Relaxed structures from a DFT study of CuH adsorbed on Al/Cu-terminated θ-CuAl2(101)

They can include metastable forms and reference structures, such as a clean host or a free molecule. Learned potentials proposed many of the starting structures, and made any amorphous part.

A slab (Al48Cu25H), relaxed in rev-vdW-DF2 with the first 30 atoms held:
74
Lattice="12.0884 0 0 -3.0221 11.6434 0 0 0 20" pbc="T T F"
Al 3.979 2.763 6
Al 10.023 2.763 6
Al 0.957 6.644 6
Al 7.001 6.644 6
Al -2.065 10.525 6
Al 3.979 10.525 6
Cu 0 1.254 6.348
Cu 6.044 1.254 6.348
Cu 3.022 5.135 6.348
Cu 9.066 5.135 6.348
Cu 0 9.016 6.348
Cu 6.044 9.016 6.348
Al 0.957 3.626 6.696
Al 7.001 3.626 6.696
Al 3.979 7.507 6.696
Al 10.023 7.507 6.696
Al 0.957 11.388 6.696
Al 7.001 11.388 6.696
Al 2.065 1.235 7.896
Al 8.11 1.235 7.896
Al -0.957 5.116 7.896
Al 5.088 5.116 7.896
Al 2.065 8.997 7.896
Al 8.11 8.997 7.896
Cu 3.022 3.607 8.244
Cu 9.066 3.607 8.244
Cu 0 7.488 8.244
Cu 6.044 7.488 8.244
Cu 3.022 11.369 8.244
Cu 9.066 11.369 8.244
Al 5.062 2.073 8.583
Al 11.11 2.081 8.59
Al 2.056 5.955 8.625
Al 8.087 5.96 8.605
Al -0.978 9.84 8.594
Al 5.072 9.845 8.598
Al 7.013 3.56 9.726
Al 0.961 3.562 9.759
Al 3.983 7.47 9.751
Al 10.037 7.454 9.783
Al 0.968 11.331 9.756
Al 7.02 11.322 9.779
Cu 3.006 2.045 10.148
Cu 9.053 2.042 10.147
Cu -0.013 5.924 10.149
Cu 3.009 9.814 10.144
Cu 6.024 5.94 10.177
Cu 9.062 9.813 10.16
Al 7.054 8.304 10.35
Al 0.96 0.503 10.507
Al 7.011 0.497 10.503
Al 3.973 4.383 10.52
Al 10.029 4.38 10.519
Al 0.933 8.278 10.487
Al 5.034 1.963 11.645
Al 11.091 2.007 11.646
Al 2.02 5.898 11.695
Al 8.069 5.879 11.689
Al -1.015 9.767 11.668
Al 5.011 9.764 11.709
Cu 3.028 0.425 12.035
Cu 9.091 0.424 12.03
Cu 0.03 4.313 12.039
Cu 6.052 4.254 11.965
Cu 2.968 8.2 12
Cu 9.1 8.189 12.089
Al 1.665 2.524 12.342
Al 7.708 2.512 12.332
Al 4.711 6.498 12.327
Al -1.324 6.407 12.355
Al 1.65 10.29 12.352
Al 7.712 10.28 12.375
Cu 6.683 7.994 12.729
H 5.755 7.033 13.668

A slab (Al48Cu25H), relaxed in rev-vdW-DF2 with the first 30 atoms held:
74
Lattice="12.0884 0 0 -3.0221 11.6434 0 0 0 20" pbc="T T F"
Al 3.979 2.763 6
Al 10.023 2.763 6
Al 0.957 6.644 6
Al 7.001 6.644 6
Al -2.065 10.525 6
Al 3.979 10.525 6
Cu 0 1.254 6.348
Cu 6.044 1.254 6.348
Cu 3.022 5.135 6.348
Cu 9.066 5.135 6.348
Cu 0 9.016 6.348
Cu 6.044 9.016 6.348
Al 0.957 3.626 6.696
Al 7.001 3.626 6.696
Al 3.979 7.507 6.696
Al 10.023 7.507 6.696
Al 0.957 11.388 6.696
Al 7.001 11.388 6.696
Al 2.065 1.235 7.896
Al 8.11 1.235 7.896
Al -0.957 5.116 7.896
Al 5.088 5.116 7.896
Al 2.065 8.997 7.896
Al 8.11 8.997 7.896
Cu 3.022 3.607 8.244
Cu 9.066 3.607 8.244
Cu 0 7.488 8.244
Cu 6.044 7.488 8.244
Cu 3.022 11.369 8.244
Cu 9.066 11.369 8.244
Al 5.071 2.093 8.581
Al 11.121 2.087 8.595
Al 2.054 5.96 8.597
Al 8.08 5.96 8.6
Al -0.978 9.839 8.598
Al 5.051 9.837 8.609
Al 0.96 11.352 9.722
Al 0.98 3.573 9.768
Al 7.008 3.567 9.764
Al 10.012 7.438 9.759
Al 3.986 7.454 9.796
Al 7.018 11.329 9.759
Cu 3.008 2.033 10.151
Cu 9.056 2.049 10.153
Cu -0.022 5.942 10.165
Cu 6.016 5.926 10.152
Cu 3.001 9.816 10.202
Cu 9.054 9.796 10.162
Al 1.02 8.321 10.281
Al 0.973 0.485 10.507
Al 7.007 0.505 10.504
Al 4.009 4.355 10.501
Al 10.04 4.373 10.498
Al 6.97 8.269 10.498
Al 2.049 5.832 11.618
Al 5.037 1.987 11.654
Al 11.089 1.975 11.654
Al 8.014 5.878 11.668
Al -1.054 9.731 11.732
Al 5.032 9.762 11.664
Cu 3.03 0.413 12.036
Cu 9.08 0.426 12.034
Cu 0.018 4.291 12.031
Cu 6.064 4.29 12.044
Cu 9.01 8.179 12.031
Cu 3.025 8.162 12.146
Al 7.696 2.504 12.348
Al 1.597 10.261 12.316
Al 1.66 2.5 12.353
Al -1.499 6.321 12.387
Al 4.702 6.367 12.361
Al 7.691 10.287 12.359
Cu 0.492 7.786 12.546
H 1.838 8.691 13.328

A slab (Al48Cu25H), relaxed in rev-vdW-DF2 with the first 30 atoms held:
74
Lattice="12.0884 0 0 -3.0221 11.6434 0 0 0 20" pbc="T T F"
Al 3.979 2.763 6
Al 10.023 2.763 6
Al 0.957 6.644 6
Al 7.001 6.644 6
Al -2.065 10.525 6
Al 3.979 10.525 6
Cu 0 1.254 6.348
Cu 6.044 1.254 6.348
Cu 3.022 5.135 6.348
Cu 9.066 5.135 6.348
Cu 0 9.016 6.348
Cu 6.044 9.016 6.348
Al 0.957 3.626 6.696
Al 7.001 3.626 6.696
Al 3.979 7.507 6.696
Al 10.023 7.507 6.696
Al 0.957 11.388 6.696
Al 7.001 11.388 6.696
Al 2.065 1.235 7.896
Al 8.11 1.235 7.896
Al -0.957 5.116 7.896
Al 5.088 5.116 7.896
Al 2.065 8.997 7.896
Al 8.11 8.997 7.896
Cu 3.022 3.607 8.244
Cu 9.066 3.607 8.244
Cu 0 7.488 8.244
Cu 6.044 7.488 8.244
Cu 3.022 11.369 8.244
Cu 9.066 11.369 8.244
Al 5.065 2.075 8.598
Al 11.095 2.074 8.609
Al 2.054 5.967 8.595
Al 8.094 5.975 8.58
Al -0.986 9.841 8.598
Al 5.075 9.84 8.597
Al 7.004 3.591 9.721
Al 0.974 3.566 9.759
Al 10.03 7.45 9.763
Al 4.002 7.453 9.769
Al 0.946 11.319 9.759
Al 7.007 11.333 9.795
Cu 3.009 2.032 10.162
Cu 9.045 2.053 10.201
Cu -0.01 5.928 10.152
Cu 6.031 5.914 10.152
Cu 2.999 9.822 10.168
Cu 9.037 9.807 10.152
Al 7.065 0.555 10.279
Al 0.925 0.506 10.5
Al 3.995 4.364 10.508
Al 10.028 4.386 10.504
Al 7.03 8.237 10.501
Al 0.973 8.252 10.499
Al 5.068 9.71 11.62
Al 4.989 1.967 11.728
Al 11.074 1.999 11.666
Al 2.021 5.852 11.654
Al 8.06 5.868 11.653
Al -1.055 9.757 11.669
Cu 2.966 0.414 12.032
Cu 0.012 4.305 12.034
Cu 6.054 4.293 12.035
Cu 3.038 8.167 12.031
Cu 9.084 8.169 12.044
Cu 9.067 0.398 12.143
Al 7.64 2.497 12.313
Al -1.366 6.388 12.346
Al 1.645 2.522 12.36
Al 4.682 6.378 12.355
Al 1.522 10.196 12.388
Al 7.721 10.246 12.363
Cu 6.534 0.021 12.544
H 7.875 0.933 13.332
